First-principles data

DFT-r2SCAN run on tetragonal In₁₁Se₁₆ (P-4m2) finished: mean interband contribution to Im ε between 800 and 2500 nm = 1.3, average 700–1350 nm optical absorption per particle volume for a small spherical nanoparticle in water = 0.7 μm² per μm³, average 400–700 nm optical absorption per particle volume for a small spherical nanoparticle in water = 4.1 μm² per μm³
DFT-r2SCAN run on orthorhombic Cd₅Pr₂ (Ibam) finished: mean interband contribution to Im ε between 800 and 2500 nm = 35.4, average 700–1350 nm optical absorption per particle volume for a small spherical nanoparticle in water = 5.8 μm² per μm³, average 400–700 nm optical absorption per particle volume for a small spherical nanoparticle in water = 13.8 μm² per μm³
DFT-r2SCAN run on rhombohedral Ir₃TmGe₇ (R-3c), wavelength: 920, thickness: 10 finished: mean interband contribution to Im ε between 800 and 2500 nm = 15.6
DFT-r2SCAN run on monoclinic Pt₃Si₄ (C2/m) finished: mean interband contribution to Im ε between 800 and 2500 nm = 24.6, average 700–1350 nm optical absorption per particle volume for a small spherical nanoparticle in water = 7.0 μm² per μm³, average 400–700 nm optical absorption per particle volume for a small spherical nanoparticle in water = 19.6 μm² per μm³